Simulation summary

Q: What does RPBE+D3 give for the (11-20) surface plane of MgZnSSe (P3m1, #156) (6.1 Å thick)?
A: The EA is 3.24 eV.

Q: What does HSEsol give for a 2D sheet of ZrSnS4 (C2/m, #12) (N = 2 layers)?
A: The EA is 6.22 eV.

Q: What does DFT (PBEsol) give for the (010) surface of MgZnO2 (C2/m) (4.5 Å film)?
A: The EA is 4.35 eV.

Measurements on Cu2O (cuprite, Pn-3m) find an electron affinity of 3.1 eV (300 K, approximate value).
Q: What does PBE+U give for the (111) surface plane of Cu2O (Pn-3m, #224) (9.9 Å thick)?
A: The EA is 4.23 eV.